GFN1-xTB (tight binding) run on rhombohedral Si7Ge2Sn5 (R3m, no. 160), P = 4 GPa finished: average volume per atom = 24.6 Å^3/atom